wurtzite AlN (space group P6$_{3}$mc), $\mathrm{V_{N}}$–$\mathrm{H_{i}}$ center, charge +2, C3v symmetry | HSE06 at r2SCAN's lattice (remark: the H fills the vacancy) | average H–Al bond length over 3 bonds to the defect H: 2.023 Å